First-principles data

crystal	space group	case	functional	remark	result
orthorhombic Mg5In	Amm2	-	BLYP	-	formation energy -0.03 eV/atom
trigonal TiMo2S8	P-3m1	pressure: 3 GPa	MACE-MPA-0+D3(BJ) (machine-learned potential)	-	volume 19.5 Å³/atom
rhombohedral Ti2PbN	R-3m	-	GGA-PBEsol	-	density of states within about 0.2 eV of the Fermi level 0.570 states/eV per atom; mean Fermi velocity 4.485 10⁵ m/s; shear modulus (Hill average) 59.74 GPa; Young's modulus (Hill average) 155.8 GPa; elastic constant C11 257.2 GPa; elastic constant C12 108.5 GPa
monoclinic Sr2TiNbO6	C2/m	-	GGA-PBEsol	-	density of states within about 0.2 eV of the Fermi level 0.207 states/eV per atom
rhombohedral lanthanum gallate	R-3c	-	HSE	doubtful	hole mass (harmonic mean over directions) 1.250 m_e
hexagonal Hf6Bi2As	P-62m	using the Hf6Sb2As cell parameters	MS-B86bl	-	calculated band gap 0.00 eV
tetragonal CrAg5P	P4/mmm	-	OFR2	not the ground state; doubtful: it includes the strain energy of another functional's geometry	formation energy 0.26 eV/atom
Pb5Se4Te	R3m	-	GGA-PBEsol	-	formation energy -0.28 eV/atom
NbS	I41md	-	M11-L	-	density of states within about 0.2 eV of the Fermi level 0.608 states/eV per atom; mean Fermi velocity 4.132 10⁵ m/s
monoclinic Nb2BiN6	C2/m	-	MACE-MPA-0 (machine-learned potential)	doubtful: it relaxed to a cell whose proportions differ from the given one's by over 8%	shear modulus (Hill average) 31.19 GPa; Young's modulus (Hill average) 85.74 GPa; Poisson's ratio (Hill average) 0.374; longitudinal speed of sound in a polycrystal 4.956 km/s; transverse speed of sound in a polycrystal 2.220 km/s; elastic Debye temperature 309.7 K
monoclinic ordered Ga0.375Al0.625P0.125As0.875	Pm	-	r²SCAN	-	electron effective mass 0.16 m_e
Nb3Zr2W3	Immm	on the lattice of Nb3V2W3	r²SCAN	-	mean distance to the nearest neighbour 2.676 Å; mean distance from the Zr site to its 14 nearest neighbours 2.970 Å
trigonal PtNi2	P-3m1	-	LDA (VWN)	-	density of states within about 0.2 eV of the Fermi level 1.636 states/eV per atom; mean Fermi velocity 2.796 10⁵ m/s; spin polarisation near the Fermi level -72.83 %; largest spin moment on one atom 0.709 μB
trigonal NiAl5	P-3m1	-	MN12-SX	-	density of states within about 0.2 eV of the Fermi level 0.321 states/eV per atom
Ti8Co3Ag	P4/mmm	-	GGA-PBEsol	-	formation energy -0.26 eV/atom
monoclinic TlSeO2F	P2_1/m	using the KSeO2F cell parameters	GGA-PBEsol	-	hole mass (harmonic mean over directions) 1.593 m_e